- Ti2TaNbO8 (Immm): HSE06 density of states N(E) averaged over approximately E$_{F}$ ± 0.4 eV 0.120 states/eV per atom, spin polarization near the Fermi level 99.67 %, largest local magnetic moment (spin contribution) 0.546 μB
- Rh4Al (I4/m), Sn substituting for Al, 16.7% Sn: PBEsol density of states N(E) averaged over approximately E$_{F}$ ± 0.4 eV 0.973 states/eV per atom
- HfTi4NbN6 (P4mm), neutral Nb-on-Ti antisite (site 1 of 4), 48-atom cell: TM density of states N(E) averaged over approximately E$_{F}$ ± 0.4 eV 0.405 states/eV per atom
- Au3Ga2Al (Pmmn): r²SCAN density of states N(E) averaged over approximately E$_{F}$ ± 0.4 eV 0.273 states/eV per atom
- barium gold antimonide Ba$_{2}$AuSb (#123): LDA density of states N(E) averaged over approximately E$_{F}$ ± 0.4 eV 0.392 states/eV per atom
- fluorite-type PtAl$_{2}$ (#225), Au at the Al position (Au$_\text{Al}$), 1-in-16 replacement: r²SCAN density of states N(E) averaged over approximately E$_{F}$ ± 0.4 eV 0.374 states/eV per atom
- La3YPt8 (Cm), Cu substituting for Pt (site 1 of 4), 1 in 24: HSE06 density of states N(E) averaged over approximately E$_{F}$ ± 0.4 eV 0.355 states/eV per atom
- Ru2Ni5Ge2Si2 (P3m1), Al substituting for Ni (next to 1 Ge, 3 Ni, 6 Ru and 4 Si), 1 in 15: r²SCAN density of states N(E) averaged over approximately E$_{F}$ ± 0.4 eV 0.487 states/eV per atom
- C15 TiCo$_{2}$, Cr at the Ti position (Cr$_\text{Ti}$), 1-in-8 replacement: LDA density of states N(E) averaged over approximately E$_{F}$ ± 0.4 eV 1.550 states/eV per atom, spin polarization near the Fermi level -4.00 %, M$_{tot}$ per cell 5.345 μB, largest local magnetic moment (spin contribution) 2.505 μB
- strontium ruthenium nickel silicide Sr$_{2}$RuNiSi$_{2}$ (#115): HSE06 density of states N(E) averaged over approximately E$_{F}$ ± 0.4 eV 0.409 states/eV per atom
- zirconium tantalum carbide Zr$_{2}$TaC$_{2}$ (#15): r²SCAN density of states N(E) averaged over approximately E$_{F}$ ± 0.4 eV 0.367 states/eV per atom
- TaMo$_{3}$Se$_{7}$Te (#8), neutral Mo monovacancy (V$_\text{Mo}$) (next to 6 Se), cell size N$_{atoms}$ = 24: HSE12s density of states N(E) averaged over approximately E$_{F}$ ± 0.4 eV 0.220 states/eV per atom
- strontium gold tin germanide Sr$_{2}$Au$_{3}$Sn$_{4}$Ge (#115): PBEsol density of states N(E) averaged over approximately E$_{F}$ ± 0.4 eV 0.338 states/eV per atom
- InSnBi (F-43m): PBEsol density of states N(E) averaged over approximately E$_{F}$ ± 0.4 eV 0.429 states/eV per atom
- Pt-Au-Zn compound PtAu$_{2}$Zn (#99), Cu at the Zn position (Cu$_\text{Zn}$), 1-in-8 replacement: r2SCAN+SOC density of states N(E) averaged over approximately E$_{F}$ ± 0.4 eV 0.295 states/eV per atom
- zirconium tantalum oxide ZrTaO$_{4}$ (#2), Nb at the Zr position (Nb$_\text{Zr}$), 1-in-6 replacement: BEEF-vdW density of states N(E) averaged over approximately E$_{F}$ ± 0.4 eV 0.262 states/eV per atom
- cobalt iron nickel oxide CoFeNiO$_{4}$ (#74), Zn at the Ni position (Zn$_\text{Ni}$), 1-in-4 replacement: r²SCAN density of states N(E) averaged over approximately E$_{F}$ ± 0.4 eV 0.117 states/eV per atom, spin polarization near the Fermi level -41.54 %, M$_{tot}$ per cell 26 μB, largest local magnetic moment (spin contribution) 3.783 μB
- V-Mo-Fe compound V$_{6}$MoFe (#123), neutral vanadium monovacancy (v$_\text{V}$) (site 1 of 3), cell size N$_{atoms}$ = 32: r²SCAN density of states N(E) averaged over approximately E$_{F}$ ± 0.4 eV 0.974 states/eV per atom
- Mn-Co-Ga compound Mn$_{2}$Co$_{3}$Ga (#164), neutral Co-on-Ga antisite (Co$_\text{Ga}$), cell size N$_{atoms}$ = 36: PBEsol density of states N(E) averaged over approximately E$_{F}$ ± 0.4 eV 0.777 states/eV per atom, spin polarization near the Fermi level 45.95 %, M$_{tot}$ per cell 52.98 μB, largest local magnetic moment (spin contribution) 2.671 μB
- magnesium rhodium palladium boride MgRh$_{2}$PdB (#10): r2SCAN+SOC density of states N(E) averaged over approximately E$_{F}$ ± 0.4 eV 0.743 states/eV per atom
- yttrium zinc oxide YZn$_{2}$O$_{6}$ (#162): r²SCAN density of states N(E) averaged over approximately E$_{F}$ ± 0.4 eV 1.115 states/eV per atom
- titanium nickel silicide TiNiSi$_{4}$ (#12), neutral Ni-on-Si antisite (Ni$_\text{Si}$) (next to 3 Si and 4 Ti), cell size N$_{atoms}$ = 36: r²SCAN density of states N(E) averaged over approximately E$_{F}$ ± 0.4 eV 0.365 states/eV per atom
- La4Sn3 (I-43d), neutral C interstitial, 28-atom cell: r²SCAN (remark: doubtful: the average over energy may be far from the value at the Fermi level itself, and can even change the other way) density of states N(E) averaged over approximately E$_{F}$ ± 0.4 eV 0.457 states/eV per atom
- EuGe2-type BaSi$_{2}$: LDA density of states N(E) averaged over approximately E$_{F}$ ± 0.4 eV 0.326 states/eV per atom